First-principles data

formula & case & method & remark & result \\
\hline
amorphous phase of In-Ga-Zn-O with 4:1:1 cation stoichiometry & hydroxyl's O at interstitial H (charge +1) & r2SCAN ΔSCF & a learned potential made the glass; without the cell's charged background, about 0.2 eV higher per unit of positive charge; some sites aren't minima in HSE06; some sites include a lasting rearrangement of the glass & average O 1s binding energy shift of 30 sites with respect to the O average in the defect-free film 1.56 eV; O 1s core-level shift (CLS) from the mean O 1s BE of the defect-free film, minimum across 30 sites 0.81 eV; O 1s core-level shift (CLS) from the mean O 1s BE of the defect-free film, maximum across 30 sites 2.37 eV; average O 1s chemical shift for oxygen bonded to 2 In (4 sites, relative to the mean oxygen binding energy in the defect-free film) 1.05 eV; chemical shift of the O 1s binding energy with respect to its average in the defect-free film, averaged over the 4 O atoms bound to 2 In and 1 Ga 1.64 eV; chemical shift of the O 1s binding energy with respect to its average in the defect-free film, averaged over the 6 O atoms bound to 2 In and 1 Zn 1.60 eV \\
gaseous NiF(OH) & name: fluoro(hydroxo)nickel & binary-encounter-Bethe (BEB) theory on G0W0 levels//ωB97X-D3(BJ) & not checked against measurements & 100 eV total electron ionisation (EI) cross-section 6.55 Å²; 200 eV total electron ionisation (EI) cross-section 6.18 Å²; 500 eV total electron ionisation (EI) cross-section 4.29 Å²; 1000 eV total electron ionisation (EI) cross-section 2.81 Å² \\